DFT results

1. O-site vacancy in a low-density amorphous InGaZnO$_{4}$ model (5.53 g/cm³), N = 168 atoms, sample 4: r2SCAN + transition-state theory (remark: a learned potential made the glass; not checked against measurements; corrected for the glass's own relaxation) activation energy of the defect diffusion coefficient, charge +2, 100–400 °C 1.30 eV, log10 D$_{0}$ (cm²/s), q = +2, 100–400 °C -0.6
2. interstitial hydrogen in amorphous indium gallium zinc oxide (In:Ga:Zn = 10:1:1), sample average: r2SCAN + transition-state theory (remark: a learned potential made the glass; the activation energy is too high, to judge by measurements) activation energy of the defect diffusion coefficient, charge +1, 100–400 °C 1.33 eV